Simulation summary

Crystal, Symmetry, System, Method, Remark, Result
CuSr₂, I4/mmm, -, GGA-PBEsol, -, lowest optical phonon frequency at Γ (imaginary shown as negative) 63.42 cm⁻¹
Fe2Al3, I4/mmm, "(001) surface, 7.1 Å film", DFT-LDA, doubtful: it includes the strain energy of another functional's geometry, specific surface energy 1.3 J/m²
V₂RuBaO₈, P3̄m1, -, HSE, -, max. atomic spin moment m_s 1.490 Bohr magnetons
ordered Sn₀.₂Ge₀.₈Se₀.₆Te₀.₄, P1, "neutral antisite Se on the Ge sublattice (site 1 of 4), 30-atom supercell, referenced to the pure elements", GGA-PBEsol, -, E_form 1.2 eV